Calculated properties

tetragonal ScAgCr2O8 (#119) by PET-OMat-S (machine-learned potential) → bulk modulus 97 GPa
cubic copper thiophosphate (#215) by PET-OMAD-S (machine-learned potential) → bulk modulus 94 GPa
tetragonal Y6Hg2AlIn3 (#107) by PBEsol → bulk modulus 69 GPa
tetragonal TiTa2Mn (#123) by SevenNet-l3i5 (machine-learned potential) → bulk modulus 182 GPa
GaAl2N2P (P3m1) by SevenNet-l3i5 (machine-learned potential) → bulk modulus 107 GPa
hexagonal TaNb3C2N2 (#187) by PET-OMat-S (machine-learned potential) → bulk modulus 300 GPa
rhombohedral ScZn3GaS6 (#160) by PBEsol → bulk modulus 71 GPa
orthorhombic MnNiIrPt (#47) by PBEsol → bulk modulus 263 GPa
rhombohedral Ti2GaS (#160) by PBEsol → bulk modulus 121 GPa
rhombohedral Ta2TiNb3 (#166) by PET-OMat-S (machine-learned potential) → bulk modulus 167 GPa
orthorhombic Zr2AlIn (#47) by HISS → bulk modulus 110 GPa
Ta4PdPt5 (Amm2) by PBEsol → bulk modulus 256 GPa
RhNiSi4 (R-3m) by PBEsol → bulk modulus 169 GPa
tetragonal BaMg2Au2 (#139) by PBEsol → bulk modulus 52 GPa
Y2CuO2 (I4/mmm) by PBEsol → bulk modulus 82 GPa
orthorhombic TaNi5 (#65) by EAM (force field) → bulk modulus 204 GPa